According to PBEsol, Cs3B7O12 [R3m] has an E<sub>form</sub> of -2.27 eV atom⁻¹. According to r²SCAN+rVV10, Mg<sub>4</sub>ThAs<sub>4</sub>(10-17) surface [R-3m] has a VBM depth below vacuum of 4.31 eV. At the r2SCAN level, the (0001) surface of KNaO2 [P63/mmc] shows a γ<sub>surf</sub> of 0.61 J/m2. According to r2SCAN, La<sub>3</sub>Sr<sub>8</sub>BaO<sub>12</sub> [P4/mmm] has a minimum plasma energy over polarizations of 3.25 eV, a second-highest principal plasma energy divided by the highest of 1, a planar-surface α<sub>s</sub> of 57 %, a daylight transmittance at a film thickness of 200 nm of 11 %, a localised surface plasmon Q factor (−ε<sub>1</sub>/ε<sub>2</sub>) for 555 nm light of 0.00 and a reflectance R at λ = 555 nm of 7 %. According to r²SCAN+rVV10, C15 V<sub>2</sub>Ta(210) surface [Fd-3m] has a work function φ of 3.87 eV. At the Boltzmann equation in the hybrid HSE06 level, BeMgS<sub>2</sub> [Pca2<sub>1</sub>] shows a κ<sub>C</sub>/(κ<sub>P</sub> + κ<sub>C</sub>) at room temperature (phonon BTE, HSE06) of 2.72 %, a ratio of largest to smallest principal lattice thermal conductivity at room temperature from the phonon Boltzmann equation at the HSE06 level of 1.20, a phonon thermal conductivity κ<sub>ph</sub> at room temperature in the direction of poorest heat conduction, calculated with HSE06 of 15.5 W/(m·K), a mean relative phonon linewidth at room temperature (BTE, HSE06) of 0.62 % and an orientationally averaged κ<sub>ph</sub> at room temperature from the BTE with HSE06 force constants of 16.67 W/(m·K). At the evGW0 from r²SCAN level, Be2PN3 [Cc] shows a lowest direct quasiparticle bandgap at the evGW₀ level of 5.98 eV. According to r2SCAN, HoMgRuH6 [F-43m] has a V/N of 8.8 Å³/atom.